Task: estimate the HSE06 ΔSCF on r²SCAN+rVV10 geometries result for a C atom (in a molecule with no bond to the surface; bonded to 2 H, C and P) of intact adsorbed BuPO3H2 on α-cristobalite SiO2(101) with 4.9 Q³ silanols/nm² (adsorbed at an areal density of 0.61/nm²) (remark: not checked against measurements).
Answer: core-level C 1s binding-energy shift (relative to C bonded to 2 H, C and P in gaseous BuPO3H2) -0.09 eV

Task: estimate the HSE06 on r²SCAN geometries result for an O atom (bonded to 2 In and 1 Ga; 2.94 Å from the defect) at interstitial H (charge -1; as a hydroxyl; nearest metals Zn at 2.7 Å, In at 2.7 Å, Ga at 3.0 Å, Ga at 3.1 Å and In at 3.2 Å) in InGaZnO4 in a low-density amorphous state at 5.24 g/cm³ (remark: such values missed their lab check; a learned potential made the glass; metals trap two of the electrons, and in HSE06 such forms are almost never as stable as charge +1; includes a lasting rearrangement of the glass).
Answer: ¹⁷O QCC (C_Q) 5.46 MHz

Q: What does HSE06 on r²SCAN geometries give for an O atom (bonded to 3 In and 1 Ga; 2.95 Å from the defect) at an O vacancy holding one H (charge +1; as H on metal; the missing O was bonded to 3 In; nearest metals In at 2.0 Å, In at 2.0 Å, In at 2.2 Å, Ga at 3.5 Å and Zn at 3.7 Å) in amorphous mixed oxide of indium, gallium and zinc in the atomic proportions 3:1:2 (remark: such values missed their lab check; a learned potential made the glass; the sign means little, as η is near 1)?
A: The ¹⁷O QCC (C_Q) is -1.74 MHz.

Q: What does unimolecular rate theory on ωB97M(2)//PBE0-D3(BJ) give for gaseous MoOF3 (at 10 Pa with 100 Pa N2 as the bath gas) (remark: the same calculation in ωB97M-V missed its lab check on main-group rates)?
A: The log10 of an upper bound on the summed rates of all one-step unimolecular decomposition channels in s⁻¹ at 100 °C is -46.7, the log10 of an upper bound on the summed rates of all one-step unimolecular decomposition channels in s⁻¹ at 200 °C is -33.4, the log10 of an upper bound on the summed rates of all one-step unimolecular decomposition channels in s⁻¹ at 300 °C is -24.8 and the log10 of an upper bound on the summed rates of all one-step unimolecular decomposition channels in s⁻¹ at 400 °C is -18.9.

Task: estimate the rev-vdW-DF2 on r²SCAN+rVV10 geometries result for free-standing monolayer 1H-MoS2 with three empty S columns encircling one ring and one adsorbed Mo atom (remark: the same calculation in r2SCAN+rVV10 missed its lab check).
Answer: E_bind at the most favourable binding site, free-atom reference, positive when bound 6.38 eV, E_TS − E_free atom for penetration through the sheet -4.60 eV, ΔE at the most stable site, relative to an adatom on the defect-free sheet -4.67 eV and relative energy of the pass-through transition state (zero: adatom on pristine sheet) -2.89 eV

Q: What does r²SCAN+rVV10 give for the added Ni atom (originally bonded to 3 Ni) on Ni(111) with an adatom (1.30 nm² cell)?
A: The Bader net atomic charge (NAC) of Ni is 0.11 e and the minimum Ni-surface bond length is 2.29 Å.

Task: estimate the rev-vdW-DF2 on r²SCAN+rVV10 geometries result for one H2 molecule in amorphous Nb2O5 (remark: not checked against measurements; a learned potential made the glass).
Answer: ΔE_sol (free gas → lowest-energy site, negative if exothermic, median over 5 cells) -0.10 eV

Task: estimate the DFT-r2SCAN result for the O_i–O_i center in alpha-aluminium oxide (lowest formation energy configuration for each q) (remark: not checked against measurements).
Answer: (0/1+) defect level above the top of the valence band 0.84 eV, ∂(ε(+1/0) − E_VBM)/∂P 31 meV/GPa and shift per unit pressure of the (+1/0) trap depth measured from the conduction band edge, E_C − E_T 19 meV/GPa